Ba3Sc4O9 [R-3m], Ba vacancy, site 6c at 0 0 0.42 / r²SCAN with HSE06 band edges / ε(-2/-1) − Ev 0.69 eV / Ec − ε(-2/-1) 4.26 eV
CNZr₆ [#163], (21̄1̄2)-oriented surface, top layer half a layer of C, then 2 Zr / r²SCAN / direction-averaged surface stress (tensile positive) 1.1 N/m
Cr₂Zr [#141], (110)-oriented surface, top layer half a layer of Cr, then Zr / r²SCAN / work function Φ 3.91 eV
As₄CdIn₄S [#160], (112̄0)-oriented surface, top layer As4CdIn4S, then As4CdIn4S / r²SCAN+rVV10 / change in distance of the outermost Cd atoms from the slab midplane on relaxation -0.63 angstrom / change in distance of the outermost As atoms from the slab midplane on relaxation 0.32 angstrom / change in distance of the outermost In atoms from the slab midplane on relaxation -0.45 angstrom / change in distance of the outermost S atoms from the slab midplane on relaxation -0.14 angstrom